DFT results

Q: What does DD-RSH-CAM give for a K interstitial in Mg1 Se4 Zn3 [P-43m] (an ordered alloy)?
A: The K–Mg nearest-neighbour bond length for charge +1 is 2.78 angstrom.